| compound | space group | case | theory | remark | mean electron effective mass [m_e] |
|---|---|---|---|---|---|
| BiHgNaSr | F-43m | - | HSE06 | - | 0.17 |
| AsB4P2Sb | Pm | 2 + 2 superlattice | GGA-PBEsol | doubtful: the gap is so narrow that the bands may be inverted | 0.31 |
| Cu2GaInO4 | R-3m | 2 + 2 superlattice | HSE06 | - | 0.48 |
| Br4H2LuSc | P-6m2 | 1 + 1 superlattice | MS0 | doubtful | 6.82 |